Compound & Case & Functional & Remark & Reaction energy for uptake of the ligand [eV] \\
\hline
amorphous HfO2 with 6.7 F per nm² & reaction HfCl3* + F* + SiCl4(g) → HfCl4* + SiFCl3(g) at a top Hf atom (originally bonded to 5 F and 1 O), 1.19 nm² cell & RPBE//r2SCAN+rVV10 & not checked against measurements; a state may be metastable; one patch of a glass that a learned potential made; the surface is metastable, as it has a lower form & -0.21 \\